Task: estimate the r²SCAN+rVV10 result for Bi₄MnSe₇ [C2/m, no. 12].
Answer: T_CW -80 K

Task: estimate the r2SCAN result for AgAu₄Sc [C2/m, no. 12].
Answer: V/N 18.1 Å^3/atom

Q: What does r²SCAN+U give for Sr2NiRhO5 [Cc]?
A: The first-neighbor distance r(Ni–O) is 1.87 angstrom, the first-neighbor distance r(Rh–O) is 2.00 angstrom and the first-neighbor distance r(Sr–O) is 2.43 angstrom.

Task: estimate the r2SCAN result for GaInPd₆ [P4/mmm, no. 123].
Answer: magnitude of C_Q(Ga) 1.34 MHz and highest Ga NQR frequency 0.671 MHz